{"formula": "β-Ga2O3", "sg": "No. 12", "case": "Mo_i defect", "xc": "DD-RSH-CAM", "remark": "a lower state may be missing; this method missed its lab check on levels", "zero phonon line (electron capture at charge +5) [eV]": 3.65, "relaxation energy (electron capture at charge +5) [eV]": 1.01, "mean phonon energy (electron capture at charge +5) [meV]": 87, "lower bound on the Huang Rhys factor (electron capture at charge +5)": 11.6, "classical barrier to nonradiative capture (electron capture at charge +5) [eV]": 1.73, "emission peak if radiative (electron capture at charge +5) [eV]": 2.64}
{"formula": "ferroelectric LiTaO3", "sg": "R3c", "case": "interstitial W", "xc": "DD-RSH-CAM", "remark": "a lower state may be missing; an unsure finite-size correction; the guest may have taken a host atom's site; this method missed its lab check on levels", "zero phonon line (hole capture at charge +5) [eV]": 3.75, "relaxation energy (hole capture at charge +5) [eV]": 1.39, "mean phonon energy (hole capture at charge +5) [meV]": 78, "lower bound on the Huang Rhys factor (hole capture at charge +5)": 17.7, "classical barrier to nonradiative capture (hole capture at charge +5) [eV]": 1.01, "emission peak if radiative (hole capture at charge +5) [eV]": 2.36}
{"formula": "orthorhombic GeSe", "case": "Ga_Ge defect", "xc": "DD-RSH-CAM", "remark": "a charge may not be stable; this method missed its lab check on levels", "zero phonon line (electron capture at charge 0) [eV]": 0.84, "relaxation energy (electron capture at charge 0) [eV]": 0.31, "mean phonon energy (electron capture at charge 0) [meV]": 20, "lower bound on the Huang Rhys factor (electron capture at charge 0)": 15.5, "classical barrier to nonradiative capture (electron capture at charge 0) [eV]": 0.23, "emission peak if radiative (electron capture at charge 0) [eV]": 0.53}
{"formula": "zinc-blende AlP", "case": "O_P defect", "xc": "HSE06 hybrid DFT", "remark": "this method missed its lab check on levels", "zero phonon line (hole capture at charge 0) [eV]": 1.76, "relaxation energy (hole capture at charge 0) [eV]": 0.47, "mean phonon energy (hole capture at charge 0) [meV]": 38, "lower bound on the Huang Rhys factor (hole capture at charge 0)": 12.4, "classical barrier to nonradiative capture (hole capture at charge 0) [eV]": 0.88, "emission peak if radiative (hole capture at charge 0) [eV]": 1.29}
{"formula": "AlSb", "sg": "No. 216", "case": "Mg_i defect", "xc": "r2SCAN+rVV10 with HSE06 band edges", "remark": "a lower state may be missing; the guest may have taken a host atom's site", "zero phonon line (hole capture at charge 0) [eV]": 0.91, "relaxation energy (hole capture at charge 0) [eV]": 0.47, "emission width at 300 K (hole capture at charge 0) [eV]": 0.37}
{"formula": "GeSi3", "sg": "P-4m2", "case": "Sr on Ge's site, an ordered alloy", "xc": "DD-RSH-CAM", "remark": "this method missed its lab check on levels", "zero phonon line (hole capture at charge -1) [eV]": 0.50, "relaxation energy (hole capture at charge -1) [eV]": 0.06, "emission peak if radiative (hole capture at charge -1) [eV]": 0.44, "emission width at 300 K (hole capture at charge -1) [eV]": 0.13}
{"formula": "bixbyite In2O3", "case": "Ni_In defect, on the 8a site with 6 O neighbours at a mean 2.18 Å", "xc": "HSE06 hybrid DFT", "remark": "this method missed its lab check on levels", "zero phonon line (hole capture at charge -1) [eV]": 1.44, "relaxation energy (hole capture at charge -1) [eV]": 0.88, "mean phonon energy (hole capture at charge -1) [meV]": 45, "lower bound on the Huang Rhys factor (hole capture at charge -1)": 19.5, "classical barrier to nonradiative capture (hole capture at charge -1) [eV]": 0.09}
{"formula": "diamond-cubic Ge", "sg": "Fd-3m", "case": "interstitial B", "xc": "r2SCAN with HSE06 band edges", "remark": "an unsure finite-size correction; a lower state may be missing; the guest may have taken a host atom's site; a charge may not be stable; this method missed its lab check on levels", "zero phonon line (hole capture at charge 0) [eV]": 0.44, "relaxation energy (hole capture at charge 0) [eV]": 0.52, "mean phonon energy (hole capture at charge 0) [meV]": 15, "lower bound on the Huang Rhys factor (hole capture at charge 0)": 33.8, "classical barrier to nonradiative capture (hole capture at charge 0) [eV]": 0.00}
{"formula": "zinc-blende GaP", "case": "Zr_Ga defect", "xc": "r2SCAN with HSE06 band edges", "remark": "this method missed its lab check on levels", "zero phonon line (hole capture at charge 0) [eV]": 1.33, "relaxation energy (hole capture at charge 0) [eV]": 0.11, "emission width at 300 K (hole capture at charge 0) [eV]": 0.18}
{"formula": "B4C", "sg": "No. 8", "case": "Co_i defect", "xc": "HSE06 hybrid DFT", "remark": "a lower state may be missing; this method missed its lab check on levels", "zero phonon line (electron capture at charge +1) [eV]": 2.09, "relaxation energy (electron capture at charge +1) [eV]": 0.40, "mean phonon energy (electron capture at charge +1) [meV]": 69, "lower bound on the Huang Rhys factor (electron capture at charge +1)": 5.7, "classical barrier to nonradiative capture (electron capture at charge +1) [eV]": 1.81, "emission peak if radiative (electron capture at charge +1) [eV]": 1.70}
{"formula": "zinc-blende GaAs", "sg": "F-43m", "case": "interstitial Ru", "xc": "DD-RSH-CAM", "remark": "a lower state may be missing; this method missed its lab check on levels", "zero phonon line (electron capture at charge +1) [eV]": 1.06, "relaxation energy (electron capture at charge +1) [eV]": 0.22, "mean phonon energy (electron capture at charge +1) [meV]": 20, "lower bound on the Huang Rhys factor (electron capture at charge +1)": 10.7, "classical barrier to nonradiative capture (electron capture at charge +1) [eV]": 0.83, "emission peak if radiative (electron capture at charge +1) [eV]": 0.85}
{"formula": "c-BP", "case": "W_B defect", "xc": "DD-RSH-CAM", "zero phonon line (electron capture at charge +1) [eV]": 1.11, "relaxation energy (electron capture at charge +1) [eV]": 0.12, "mean phonon energy (electron capture at charge +1) [meV]": 66, "lower bound on the Huang Rhys factor (electron capture at charge +1)": 1.9, "classical barrier to nonradiative capture (electron capture at charge +1) [eV]": 1.97, "emission peak if radiative (electron capture at charge +1) [eV]": 0.99}
{"formula": "wurtzite ZnO", "sg": "P63mc", "case": "Pt on Zn's site", "xc": "r2SCAN with HSE06 band edges", "zero phonon line (electron capture at charge +2) [eV]": 1.67, "relaxation energy (electron capture at charge +2) [eV]": 0.83, "mean phonon energy (electron capture at charge +2) [meV]": 52, "lower bound on the Huang Rhys factor (electron capture at charge +2)": 16.1, "classical barrier to nonradiative capture (electron capture at charge +2) [eV]": 0.21, "emission width at 300 K (electron capture at charge +2) [eV]": 0.56}
{"formula": "alpha-GeTe", "sg": "No. 160", "case": "Ni_i defect", "xc": "HSE06 hybrid DFT", "remark": "a lower state may be missing; this method missed its lab check on levels", "zero phonon line (electron capture at charge +1) [eV]": 0.45, "relaxation energy (electron capture at charge +1) [eV]": 0.41}
{"formula": "ordered PbZr0.5Ti0.5O3", "sg": "No. 160", "case": "As_i defect", "xc": "r2SCAN with HSE06 band edges", "remark": "a lower state may be missing; an unsure finite-size correction", "zero phonon line (hole capture at charge +4) [eV]": 1.97, "relaxation energy (hole capture at charge +4) [eV]": 0.80, "mean phonon energy (hole capture at charge +4) [meV]": 58, "lower bound on the Huang Rhys factor (hole capture at charge +4)": 13.7, "classical barrier to nonradiative capture (hole capture at charge +4) [eV]": 0.43, "emission width at 300 K (hole capture at charge +4) [eV]": 0.56}
{"formula": "3C-SiC", "case": "P_i defect", "xc": "HSE06 hybrid DFT", "remark": "a lower state may be missing; a charge may not be stable; this method missed its lab check on levels", "zero phonon line (hole capture at charge +1) [eV]": 1.21, "relaxation energy (hole capture at charge +1) [eV]": 0.98, "mean phonon energy (hole capture at charge +1) [meV]": 43, "lower bound on the Huang Rhys factor (hole capture at charge +1)": 22.6, "classical barrier to nonradiative capture (hole capture at charge +1) [eV]": 0.01}